DFT results

Calculations on hexagonal ordered W0.5Mo0.5N [P6_3/mmc] (biaxially strained by +1.5% in the (0001) plane) with rSCAN yield a N(E) within ~0.2 eV of E_F of 0.344 states/eV per atom.
Calculations on TaGe2 [P6222] with GGA-PBEsol yield a N(E) within ~0.2 eV of E_F of 0.381 states/eV per atom.
Calculations on cubic Fe2Ni [Fd-3m] with GGA-PBEsol yield a N(E) within ~0.2 eV of E_F of 0.869 states/eV per atom, a spin polarisation near the Fermi level of -26.54 % and a largest atomic spin magnetic moment of 1.976 μ_B.
Calculations on A15 V3Si [Pm-3n] (biaxially strained by +1% in the (111) plane) with DFT-LDA yield a N(E) within ~0.2 eV of E_F of 1.526 states/eV per atom, an energy difference ΔE with respect to the unstrained lattice of 2.348 meV/atom and an average in-plane stress (tensile positive) of 3.149 GPa.
Calculations on orthorhombic ordered NiSn0.5Si0.5 [Pmm2] (same cell size and shape as Ni2GeSi) with RPBE yield a N(E) within ~0.2 eV of E_F of 0.289 states/eV per atom and a ⟨v_F⟩ of 6.300 10⁵ m/s.
With GGA-PBEsol, we obtain for monoclinic FeTi2S2Se2 [C2/m] (at 20 GPa) a N(E) within ~0.2 eV of E_F of 0.414 states/eV per atom.
With r2SCAN meta-GGA, we obtain for monoclinic RbFePBr [Cc] (uniaxially strained by +2% along [001]) (remark: doubtful) a N(E) within ~0.2 eV of E_F of 0.545 states/eV per atom.
With BLYP, we obtain for ZrMoTi2Si4 [Pmmm] a N(E) within ~0.2 eV of E_F of 0.552 states/eV per atom.